First-principles data

Q: What does r2SCAN meta-GGA give for PuMnBaO$_6$ in P-31c, #163?
A: The m*$_{DOS}$ (electrons) is 13 m₀, the N$_C$ (300 K) is 1.1e+21 per cm³, the E(next same-spin CB) − E(lowest CB) is 0.00 eV, the energy offset to the CBM of the other spin channel is 0.63 eV, the valence-band hole effective mass is 13 m₀ and the valence band DOS mass is 12 m₀.

Task: estimate the r2SCAN meta-GGA result for Pt$_2$La$_5$Sb in I4/mcm, #140.
Answer: La 5d electron count per atom (filled states) 2.1, La 5d-band center vs. E$_F$ (occupied states) -2.02 eV, La 4f electron count per atom (filled states) 0.2, La 4f-band center vs. E$_F$ (occupied states) -1.92 eV, Pt 5d electron count per atom (filled states) 8.8 and Pt 5d-band center vs. E$_F$ (occupied states) -3.59 eV